| compound | space group | theory | result |
|---|---|---|---|
| Ba4Pt2CuZn | P-6m2 | r2SCAN+rVV10 | magnitude of C_Q(Zn) 25.8 MHz; highest zero-field quadrupole resonance frequency of the Zn nuclei 7.75 MHz |
| Ca6CuIn5 | Cmmm, no. 65 | r²SCAN | enthalpy of formation -0.5 eV per atom |
| Fe5Sc | F-43m, no. 216 | r²SCAN | Sc 3d PDOS per atom integrated over occupied states 2.0; normalized first moment of the occupied Sc 3d projected density of states about E_F -1.61 eV; Fe 3d PDOS per atom integrated over occupied states 6.8; normalized first moment of the occupied Fe 3d projected density of states about E_F -2.10 eV |
| Rb2K2HgSb2 | R-3m | r2SCAN+SOC | valence-band spin-splitting energy 0.00 meV; valence-band spin-splitting coefficient α 0.00 eV Å; spin-orbit-induced spin splitting in the conduction band 0.00 meV; conduction-band spin-splitting coefficient α 0.00 eV Å |